LMBJ run on tetragonal B₂CTe (I-42d, no. 122) finished: mean electron mass = 0.28 electron masses
HSEsol run on tetragonal Fe₃NiTi₈ (P422, no. 89) finished: calculated band gap = 0.00 eV
HSEsol run on cubic Fe₇Ni (Im-3m, no. 229) finished: calculated band gap = 0.00 eV
DFT (r2SCAN) run on rhombohedral AuTe₂Y (R-3m, no. 166) (remark: without LO-TO splitting) finished: top optical phonon = 208 cm⁻¹
optB88-vdW run on cubic AlCuIrNb (F-43m, no. 216) finished: lowest optical phonon at the zone centre (negative if imaginary) = 102.3 cm⁻¹
Stillinger-Weber (force field) run on CdHg5S2Se4 (P1), -0.5% biaxial strain in the (001) plane (remark: without LO-TO splitting) finished: top optical phonon = 346 cm⁻¹
DFT (PBEsol) run on antiperovskite ILi₃O finished: bulk modulus = 48 GPa
DFT (r2SCAN) run on Bi2Sn3As6 (R3m) finished: energy of formation = 0.00 eV per atom
DFT (PBEsol) run on rhombohedral ErSe₂Tl (R-3m, no. 166) finished: density of states within about 0.2 eV of the Fermi level = 1.590 states/eV per atom, mean Fermi velocity = 0.487 10⁵ m/s, spin polarisation near the Fermi level = -91.11 %, largest spin moment on one atom = 2.686 μB
hybrid DFT (HSE06) run on tetragonal Cs₂F₅Ga (P4/mmm, no. 123) finished: elastic constant C13 = 14.99 GPa, elastic constant C33 = 73.45 GPa, elastic constant C44 = 12.31 GPa, Poisson's ratio (Hill average) = 0.268, longitudinal speed of sound in a polycrystal = 3.160 km/s, transverse speed of sound in a polycrystal = 1.780 km/s
DFT (r2SCAN) run on rhombohedral ordered K₀.₅Na₀.₅PbBr₃ (R3, no. 146), +2.4% uniaxial strain along [1-100] (remark: without LO-TO splitting) finished: top optical phonon = 145 cm⁻¹
HISS run on ZnIn3AsSe4 (P1) finished: calculated smallest direct gap = 2.087 eV